| Crystal | Symmetry | System | Functional | Remark | Result |
|---|---|---|---|---|---|
| unsaturated bond on a Ga atom bonded to three N atoms, close to the interface of SiO2 on the polar faces of Al0.25Ga0.75N | - | 0.6 Å into the Al0.25Ga0.75N from interface 1, the metal face, (0001), of Al0.25Ga0.75N against SiO2, total charge +1, reaction: Ga-H + H on an anion → bare Ga + H2 | HSE06 | one path at one site in one model; the reactants have a lower arrangement; not checked against measurements | energy of the initial state relative to the neutral dangling bond alone, H2 in the gas and a hole at the valence edge of Al0.25Ga0.75N -3.35 eV |
| bare W(110) | - | reaction Mo(cht)(CO)3 → Mo(cht)(CO)2* + CO* (Mo(cht)(CO)3 = tricarbonyl(cycloheptatriene)molybdenum), 1.13 nm² cell | RPBE//r2SCAN+rVV10 | r2SCAN+rVV10 missed its lab check on barriers; the adsorbed molecule has a nearly broken bond | activation barrier (from the adsorbed state) 0.48 eV |
| gas-phase reaction Pb(OEt)4 → Pb(OH)(OEt)3 + C2H4 | - | - | ωB97M-V//PBE0-D3(BJ) | not checked against measurements | reaction enthalpy at 298 K 59.0 kJ/mol; Gibbs energy of reaction at 298 K and 1 bar 9 kJ/mol; Gibbs energy of reaction at 500 K and 1 bar -28 kJ/mol; Gibbs energy of reaction at 700 K and 1 bar -65 kJ/mol |
| bond-breaking step that turns adsorbed CCNH2 into adsorbed CCNH plus hydrogen adatom on Ni/Si-terminated NiSi(111) | - | - | harmonic transition-state theory on RPBE//rev-vdW-DF2 | - | log10 of the forward rate constant in s⁻¹ (200 °C) 3.2; log10 of the forward rate constant in s⁻¹ (300 °C) 4.9; log10 of the forward rate constant in s⁻¹ (400 °C) 6.1; log10 of the backward rate constant in s⁻¹ (300 °C, per site at unit coverages) 2.5 |
| cubic STO | Pm-3m, #221 | Ru_{Ti} center | DD-RSH-CAM | - | distance from the Ru atom to its nearest neighbour, O (charge -2) 2.06 Å; displacement of the Ru atom from the lattice site (charge -2) 0.00 Å |
| otherwise H-covered Si(001)-2×1 | - | band of the twist of SiH2 bonded to Cl and Ge (one mode per cell) at the reacting site after the step SiH2Cl2(g) → SiH2Cl* + Cl* (at the two atoms of one dimer (bare Si and bare Ge)), 2.4 nm² cell | rev-vdW-DF2 | the product may have lower forms | harmonic wavenumber 662 cm-1 |
| Ni12Ca2As7 | P-6, #174 | cell and coordinates from the r²SCAN meta-GGA | r2SCAN + SOC + Boltzmann transport with a constant relaxation time | the same calculation in r2SCAN missed its lab check on Hall coefficients for a constant mean free path; the mean Hall coefficient's sign depends on the scattering that is assumed; so anisotropic that a polycrystal's value can lie far from the mean | ordinary weak-field Hall coefficient at 295 K (negative if electron-like) (field along a) 2.07 ×10⁻¹⁰ m³/C; ordinary weak-field Hall coefficient at 295 K (negative if electron-like) (field along c) -3.33 ×10⁻¹⁰ m³/C; ordinary weak-field Hall coefficient at 295 K (negative if electron-like) (averaged over directions) 0.273 ×10⁻¹⁰ m³/C |
| C2H2 on the Si-terminated C49-TiSi2(021) surface (a < c < b) | - | - | detailed balance with unit sticking on rev-vdW-DF2 | this method missed its lab check on binding energies | log10 of the desorption rate constant in s⁻¹ (200 °C) -7.8; log10 of the desorption rate constant in s⁻¹ (300 °C) -3.4; log10 of the desorption rate constant in s⁻¹ (400 °C) -0.4 |
| β-Ga2O3 | C2/m | W on Ga's site, on the Ga site with 6 O neighbours at a mean 2.00 Å, net spin 1 μB at charge +2 and 2 μB at charge +1 | HSE06 | the host also self-traps holes; such energies were too low in their lab check | vertical emission energy if radiative (hole capture at charge +1) 1.97 eV; vertical photoionization energy (hole release from charge +2) 4.00 eV |
| gas-phase dissociative electron attachment e⁻ + AlMe3(py) → AlMe2(py) + CH3⁻ | - | py: pyridine | PBE0-D3(BJ)//ωB97X-D3(BJ) | not checked against measurements | thermochemical threshold energy at 0 K 3.04 eV |
| gas-phase DEA reaction InCl2 + e⁻ → InCl + Cl⁻ | - | - | B2GP-PLYP-D3(BJ)//ωB97X-D3(BJ) | not checked against measurements | thermochemical threshold energy at 0 K -1.75 eV |
| aqueous cleavage of the Si-Si bond of SiH2-SiH2 in the ring SiH2(SiH2)4 (a cluster model of amorphous silicon) by F⁻ | - | 3 additional explicit water molecules, 1 M etchant, associative pathway, not the lowest path found | DLPNO-CCSD(T)/CBS//B3LYP-D4 plus ωB97M-V/SMD solvation | this method missed its lab check; rough, as a constrained structure stands in for a saddle | Gibbs energy barrier at 25 °C (largest rise from the reactants or any minimum reached first) 96.2 kJ/mol |
| reaction Ir(CH2CHCH2)3(g) + 21/2 O2(g) → Ir(s) + 9 CO2(g) + 9/2 H2(g) + 3 H2O(g) | - | - | ωB97M(2) with measured sublimation enthalpies | the same calculation in ωB97M-V missed its lab check | reaction enthalpy at 298 K -45.21 eV |
| w-Ga0.75Sc0.25N:Y with Y at 12.5% of cation sites | - | stress-free, Ga30Sc12Y6N48 SQS supercell, one configuration | r2SCAN | not checked against measurements | static permittivity perpendicular to c (at fixed strain) 11.23; static permittivity along c (at fixed strain) 15.09 |
| amorphous indium gallium zinc oxide with an atomic ratio of In:Ga:Zn = 1:1:2 | - | O atom (bonded to 2 Ga and 1 Zn; 2.85 Å from the defect) at interstitial H (charge -1; as a hydroxyl; nearest metals Zn at 2.5 Å, Zn at 2.5 Å, Zn at 2.6 Å, Ga at 2.7 Å and In at 2.8 Å) | LAK on r2SCAN geometries | such values missed their lab check; a learned potential made the glass; metals trap two of the electrons, and in HSE06 such forms are almost never as stable as charge +1; includes a lasting rearrangement of the glass | quadrupole coupling C_Q of ¹⁷O 5.56 MHz |
| (111)-oriented palladium with a clean surface | - | etch step CH3F(g) → CH3 (on 1 Pd) + F (on 3 Pd) (CH3F breaking its C-F bond), simulation cell with a 1.05 nm² cross-section parallel to the surface | transition-state theory on rev-vdW-DF2//r2SCAN+rVV10 | not checked against measurements; its electronic state is in doubt | log10 of the rate of crossing the barrier in s⁻¹ (from the gas at 1 Torr, per free site, 25 °C) -19.4; log10 of the rate of crossing the barrier in s⁻¹ (from the gas at 1 Torr, per free site, 250 °C) -9.6; log10 of the rate of crossing the barrier in s⁻¹ (from the gas at 1 Torr, per free site, 600 °C) -4.0; log10 of the rate constant of crossing the barrier in s⁻¹ (from the adsorbed state, 25 °C) -13.0; log10 of the rate constant of crossing the barrier in s⁻¹ (from the adsorbed state, 250 °C) -2.0 |